SrAgAu4 (F-43m, cubic); DFT-PBEsol; electron-phonon-coupling-weighted log-average phonon energy: 7.1 meV; λep⟨(ħω)²⟩: 26 meV²
Sr2SnSe3 (Imm2, orthorhombic); r2SCAN+rVV10; density ρ: 4.94 g cm⁻³; cohesive energy (E_coh): 4.29 eV atom⁻¹
ordered In0.75Al0.25Se (R3m, rhombohedral); r2SCAN+rVV10; electron band mass: 0.16 mₑ
Li2Pb2Te3 (R-3m, rhombohedral); DFT (r2SCAN); formation energy from the elements: -0.78 eV atom⁻¹
Li2W4O13 (C2); r2SCAN, of the electrons alone, at long wavelengths; optical refractive index: 2.089; birefringence δ: 0.397
Bi3(TeO6)(BO3) (P63, hexagonal); DFT (r2SCAN); magnetic moment per atom: 0.00 μB per atom
Mg3Pt3ZnGe3 (P3m1, trigonal); DFT (r2SCAN); magnetic moment per atom: 0.00 μB per atom
Sn2SbTe2 (Immm, orthorhombic); DFT (r2SCAN); magnetic moment per atom: 0.00 μB per atom
TiRh2Be (Fm-3m, cubic); DFT (r2SCAN); formation energy from the elements: -0.87 eV atom⁻¹
RaCaH3 (Pm-3m); DFT (r2SCAN); calculated energy band gap: 0.00 eV
CsSiBr3 (P21/m); r2SCAN+rVV10; magnetic moment per atom: 0.00 μB per atom
LiLaSb2 (P4/nmm); DFT-PBEsol; ρel-ph (T = 300 K, lowest-resistivity direction): 20.65 μΩ cm; ratio of the resistivity along the least conductive direction to that along the most conductive: 15.90; phonon contribution to the electrical resistivity at 77 K (Ziman formula): 5.93 μΩ cm; temperature coefficient of the phonon-limited resistivity at 300 K: 0.35 % per K; τ_Drude(300 K): 9.3 fs; Drude plasma frequency ωp from PBEsol: 4.18 eV
GeBrCl (Pmm2); optB86b-vdW; calculated energy band gap: 0.32 eV
CsRuAs (P4/nmm, tetragonal); DFT (r2SCAN); magnetic moment per atom: 0.00 μB per atom
YRhSn (P-62m); DFT-PBEsol; electron-phonon-coupling-weighted log-average phonon energy: 8.4 meV; defect-free London length λL: 74 nm; ξ_clean: 359 nm; superconducting gap anisotropy on the Fermi surface: 253 %; λep⟨(ħω)²⟩: 91 meV²
Si15N19 (C2/m, monoclinic); DFT (r2SCAN); optical dielectric constant calculated with r2SCAN: 4.11
Hg6(PF6)Te4F3 (R3, rhombohedral); hybrid DFT (HSE06); calculated minimum vertical gap between the valence and conduction bands: 3.60 eV
PbHfCl6 (P-31c, trigonal); r2SCAN, of the electrons alone, at long wavelengths; birefringence δ: 0.050; optical refractive index: 1.964
Ba3Ga3Si2AsO14 (P321, trigonal); DFT (r2SCAN); static εr: 10.6
NaTl-type LiCd (Fd-3m); DFT-PBEsol; ξ_clean: 5965 nm; λep⟨(ħω)²⟩: 163 meV²; defect-free London length λL: 32 nm; electron-phonon-coupling-weighted log-average phonon energy: 11.5 meV
RhSi2P2 (C2/c); DFT (r2SCAN); formation energy from the elements: -0.36 eV atom⁻¹
potassium trifluorostannate(II) (KSnF3) (R3c, rhombohedral); DFT (r2SCAN); static εr: 5.7
SrPt2Al2 (P4/nmm, tetragonal); r2SCAN, for the best-conducting or the mean polarisation; Epl of the lowest plasmon mode (best-conducting or average polarization): 12.09 eV
thallium antimony ditelluride (TlSbTe2) (R-3m, rhombohedral), temperature: 300; PET-OMat, anharmonic (SCPH), on a structure that the potential relaxed and DFT didn't; static ω_min in the supercell (SCPH, ML potential, T = 300 K): 16 cm^-1; static frequency of the softest cell-doubling mode at 300 K (SCPH, machine-learned potential): 22 cm^-1; static frequency of the lowest-lying zone-centre optic mode, provided it is polar, at 300 K by SCPH with a machine-learning interatomic potential: 36 cm^-1; degree of anharmonicity σ at 300 K from SCPH with a machine-learning potential: 0.40; vibrational free energy at 300 K from SCPH with a machine-learned potential: -96.3 meV/atom; lowest temperature of dynamical stability from SCPH with an MLIP: 0.0 K
PtAu2Al6 (Immm); DFT (r2SCAN); magnetic moment per atom: 0.00 μB per atom
TiFeGe (F-43m, cubic); DFT (r2SCAN); degree of spin polarization of the current: 0.0 %; lowest plasma frequency ωp along any direction: 2.16 eV; max. eigenvalue of the ωp tensor: 2.16 eV; resistivity–mean free path product: 26.0 10⁻¹⁶ Ω m²; ρ0λ along the optimal transport axis: 26.0 10⁻¹⁶ Ω m²; resistivity × electron MFP, worst axis: 26.0 10⁻¹⁶ Ω m²
ThAsTe2 (Cmcm); r2SCAN+rVV10; density ρ: 8.13 g cm⁻³; energy above the convex hull of competing phases: 116 meV/atom; cohesive energy (E_coh): 4.58 eV atom⁻¹; electronic density of states at the Fermi level N(EF): 0.29 per eV per atom
double perovskite Pb2MgTeO6 (R-3, rhombohedral); hybrid DFT (HSE06); calculated minimum vertical gap between the valence and conduction bands: 4.35 eV; calculated Eg^SOC: 3.96 eV; density ρ: 8.64 g cm⁻³; energy above the convex hull of competing phases: 21 meV/atom
LuYBi2O6 (R3); r2SCAN+D4; magnetic moment per atom: 0.00 μB per atom
scheelite-type calcium molybdenum oxide; DFT (r2SCAN); electron DOS mass: 3.05 mₑ; lightest principal electron mass: 2.49 mₑ; effective electron mass mn* in the direction of largest mass: 5.25 mₑ; vertical energy gap from the conduction band edge to the next band up: 0.42 eV; hole DOS mass: 6.05 mₑ; mh* along the lightest direction: 2.20 mₑ
Lu2H5 (R-3m, rhombohedral); r2SCAN+rVV10, for the best-conducting or the mean polarisation; interband onset energy (interband ε₂ = 1, best-conducting or average polarisation): 1.23 eV; Epl of the lowest plasmon mode (best-conducting or average polarization): 1.13 eV
BaGe3Te4 (R-3m, rhombohedral); r2SCAN+rVV10 with independent particles and HSE06's gap, at long wavelengths; IPA birefringence Δn(0) in the static limit: 0.392; long-wavelength refractive index (IPA): 4.77